Computed values

At the hybrid DFT (HSE06) level, V_In–H complex near the a-HfO2/a-In2O3 interface (0.8 Å into the a-In2O3 from interface 1) (remark: one site in one model; includes a wider rearrangement of the stack; not checked against measurements) shows a H binding energy relative to interstitial H 4.9 Å into a-In2O3, positive if bound, EF at the VBM of a-In2O3 of -0.38 eV and a binding energy of H relative to interstitial H at 4.9 Å into the amorphous In2O3, positive for bound, EF at the a-In2O3 midgap of -0.19 eV.